Computed values

A neutral Cu vacancy defect (next to 4 Cu, 4 Mo and 4 Pt) in Mo3Pt2Cu3 (No. 115) (32 atoms per supercell, pure elements as reference) was studied in PET-OMAD-S (machine-learned potential), where its defect formation energy equals 1.40 eV.
A neutral Tl antisite on the Mo site (5-fold site) in TlMo2O2Cl7 (No. 2) (24 atoms per supercell, pure elements as reference) was studied in WC (remark: doubtful: it includes the strain energy of another functional's geometry), where its defect formation energy equals 4.80 eV.
Within PBEsol, a neutral Zr antisite on the Pd site (site 3 of 4) in Hf2ZrPd9 (No. 123) (24 atoms per supercell, pure elements as reference) is found to have a defect formation energy of 2.03 eV.
A neutral native Cu interstitial in KH3Cu2S2O10 (No. 12) (36 atoms per supercell, pure elements as reference) was studied in SevenNet-0 (machine-learned potential), where its defect formation energy equals 0.85 eV.
A neutral Tl vacancy defect in NiTl2PbO6 (No. 5) (30 atoms per supercell, pure elements as reference) was studied in HSE06 (remark: doubtful: it includes the strain energy of another functional's geometry), where its defect formation energy equals 3.70 eV.
A neutral Sn vacancy defect in Ca2ZnSn (No. 123) (32 atoms per supercell, pure elements as reference) was studied in PBEsol, where its defect formation energy equals 1.73 eV.
Within r2SCAN+SOC, a neutral Zr vacancy in Sc2PbZrO6 (Pmn21) (40-atom cell, from the pure elements) is found to have a defect formation energy of 11.12 eV.
A neutral B interstitial in Y8GeAs4S3 (R-3m) (32-atom cell, from the pure elements) was studied in r2SCAN+SOC (remark: doubtful: it includes the strain energy of another functional's geometry), where its defect formation energy equals 2.68 eV.
A neutral Ti vacancy in Ti2V3Fe (R-3m) (24-atom cell, from the pure elements) was studied in PBEsol, where its defect formation energy equals 4.93 eV.
Within MACE-MPA-0 (machine-learned potential), a neutral vanadium antisite on the Ga site in V2FeGa (No. 40) (32 atoms per supercell, pure elements as reference) is found to have a defect formation energy of 0.72 eV.
Within MACE-MPA-0 (machine-learned potential), a neutral Ba vacancy in BaAgI3 (C2/m) (30-atom cell, from the pure elements) is found to have a defect formation energy of 5.89 eV.
Within PET-OMat-S+D3(BJ) (machine-learned potential), a neutral Ga-on-Al antisite (site 2 of 5) in GaAl5P3As3 (Pm) (24-atom cell, from the pure elements) is found to have a defect formation energy of 0.27 eV.
Within r2SCAN+SOC, a neutral Nb vacancy defect (14-fold site) in Nb3Ru4Ga (No. 166) (32 atoms per supercell, pure elements as reference) is found to have a defect formation energy of 1.12 eV.
Within PBEsol, a neutral Si vacancy in Au6Si (P4/mmm) (28-atom cell, Si-rich) (remark: doubtful) is found to have a defect formation energy of 0.94 eV.
Within optB86b-vdW, a neutral Sn vacancy defect (9-fold site) in SrPdSn3 (No. 107) (25 atoms per supercell, pure elements as reference) (remark: doubtful: it includes the strain energy of another functional's geometry) is found to have a defect formation energy of 1.35 eV.
A neutral Br antisite on the Pb site in BaPbHgO2Br2 (No. 8) (28 atoms per supercell, pure elements as reference) was studied in MACE-MPA-0 (machine-learned potential), where its defect formation energy equals 3.09 eV.